{"compound": "Mg₂MnF₆", "space_group": "P4₂/mnm", "method": "r2SCAN+U", "Pugh ratio (K/G)": 2.31, "longitudinal sound velocity v_L [km/s]": 6.81, "v_t [km/s]": 3.57, "average acoustic velocity [km/s]": 3.99, "T_D [K]": 525, "lower limit of lattice thermal conductivity [W/mK]": 1.5}
{"compound": "Sc3Co7B2", "space_group": "R-3m", "method": "r²SCAN", "remark": "metallic, and in good metals electrons carry most of the heat", "Pugh ratio (K/G)": 2.36, "longitudinal sound velocity v_L [km/s]": 6.23, "v_t [km/s]": 3.25, "average acoustic velocity [km/s]": 3.63, "T_D [K]": 473, "lower limit of lattice thermal conductivity [W/mK]": 1.4}
{"compound": "Y₂Ir₄ZnGe₃", "space_group": "P4̄m2", "method": "r²SCAN", "remark": "metallic, and in good metals electrons carry most of the heat", "Pugh ratio (K/G)": 4.21, "longitudinal sound velocity v_L [km/s]": 4.41, "v_t [km/s]": 1.87, "average acoustic velocity [km/s]": 2.11, "T_D [K]": 242, "lower limit of lattice thermal conductivity [W/mK]": 0.67}
{"compound": "Y8C3Se3S", "space_group": "R-3m", "method": "r²SCAN", "remark": "metallic, and in good metals electrons carry most of the heat", "Pugh ratio (K/G)": 1.43, "longitudinal sound velocity v_L [km/s]": 5.82, "v_t [km/s]": 3.50, "average acoustic velocity [km/s]": 3.87, "T_D [K]": 415, "lower limit of lattice thermal conductivity [W/mK]": 0.92}
{"compound": "ordered Sr₀.₅Ca₀.₅Mg₂Pt", "space_group": "Amm2", "method": "r²SCAN", "remark": "metallic, and in good metals electrons carry most of the heat", "Pugh ratio (K/G)": 2.07, "longitudinal sound velocity v_L [km/s]": 3.81, "v_t [km/s]": 2.06, "average acoustic velocity [km/s]": 2.30, "T_D [K]": 238, "lower limit of lattice thermal conductivity [W/mK]": 0.53}
{"compound": "SrMg₅Ag₂", "space_group": "Immm", "method": "r²SCAN", "remark": "metallic, and in good metals electrons carry most of the heat", "Pugh ratio (K/G)": 2.27, "longitudinal sound velocity v_L [km/s]": 4.20, "v_t [km/s]": 2.21, "average acoustic velocity [km/s]": 2.47, "T_D [K]": 253, "lower limit of lattice thermal conductivity [W/mK]": 0.57}
{"compound": "Mn2ZrTaO8", "space_group": "Cmmm", "method": "r2SCAN+U", "remark": "metallic, and in good metals electrons carry most of the heat", "Pugh ratio (K/G)": 2.09, "longitudinal sound velocity v_L [km/s]": 7.18, "v_t [km/s]": 3.88, "average acoustic velocity [km/s]": 4.33, "T_D [K]": 577, "lower limit of lattice thermal conductivity [W/mK]": 1.7}
{"compound": "Cs₃PuO₄(OH)₂·H₂O", "space_group": "P2₁/c", "method": "r²SCAN", "Pugh ratio (K/G)": 2.79, "longitudinal sound velocity v_L [km/s]": 2.72, "v_t [km/s]": 1.34, "average acoustic velocity [km/s]": 1.50, "T_D [K]": 176, "lower limit of lattice thermal conductivity [W/mK]": 0.46}
{"compound": "BiPdSnO₆", "space_group": "P3̄1c", "method": "r²SCAN", "remark": "metallic, and in good metals electrons carry most of the heat", "Pugh ratio (K/G)": 2.09, "longitudinal sound velocity v_L [km/s]": 5.61, "v_t [km/s]": 3.03, "average acoustic velocity [km/s]": 3.38, "T_D [K]": 433, "lower limit of lattice thermal conductivity [W/mK]": 1.2}
{"compound": "Pd₃Cu₄Au₂", "space_group": "C2/m", "method": "r²SCAN", "remark": "metallic, and in good metals electrons carry most of the heat", "Pugh ratio (K/G)": 3.39, "longitudinal sound velocity v_L [km/s]": 4.30, "v_t [km/s]": 1.98, "average acoustic velocity [km/s]": 2.23, "T_D [K]": 275, "lower limit of lattice thermal conductivity [W/mK]": 0.79}
{"compound": "Zr₃Ga₃Al", "space_group": "C2/m", "method": "r²SCAN", "remark": "metallic, and in good metals electrons carry most of the heat", "Pugh ratio (K/G)": 1.56, "longitudinal sound velocity v_L [km/s]": 5.86, "v_t [km/s]": 3.44, "average acoustic velocity [km/s]": 3.82, "T_D [K]": 429, "lower limit of lattice thermal conductivity [W/mK]": 1.0}
{"compound": "Cs₂NaMnF₆", "space_group": "I4/mmm", "method": "r2SCAN+U", "Pugh ratio (K/G)": 1.92, "longitudinal sound velocity v_L [km/s]": 3.89, "v_t [km/s]": 2.15, "average acoustic velocity [km/s]": 2.40, "T_D [K]": 280, "lower limit of lattice thermal conductivity [W/mK]": 0.70}
{"compound": "CsAs₃O₈", "space_group": "C2/c", "method": "r²SCAN", "Pugh ratio (K/G)": 2.26, "longitudinal sound velocity v_L [km/s]": 4.84, "v_t [km/s]": 2.55, "average acoustic velocity [km/s]": 2.85, "T_D [K]": 346, "lower limit of lattice thermal conductivity [W/mK]": 0.92}
{"compound": "BaIn₃Bi₄", "space_group": "C2/m", "method": "r2SCAN+rVV10", "remark": "metallic, and in good metals electrons carry most of the heat", "Pugh ratio (K/G)": 4.88, "longitudinal sound velocity v_L [km/s]": 2.46, "v_t [km/s]": 0.99, "average acoustic velocity [km/s]": 1.12, "T_D [K]": 104, "lower limit of lattice thermal conductivity [W/mK]": 0.24}
{"compound": "PdTeO₄", "space_group": "P2₁/c", "method": "r²SCAN", "Pugh ratio (K/G)": 2.28, "longitudinal sound velocity v_L [km/s]": 6.15, "v_t [km/s]": 3.24, "average acoustic velocity [km/s]": 3.62, "T_D [K]": 469, "lower limit of lattice thermal conductivity [W/mK]": 1.3}
{"compound": "CrGeOS", "space_group": "Amm2", "method": "r2SCAN+rVV10", "remark": "metallic, and in good metals electrons carry most of the heat", "Pugh ratio (K/G)": 2.77, "longitudinal sound velocity v_L [km/s]": 3.97, "v_t [km/s]": 1.96, "average acoustic velocity [km/s]": 2.20, "T_D [K]": 260, "lower limit of lattice thermal conductivity [W/mK]": 0.69}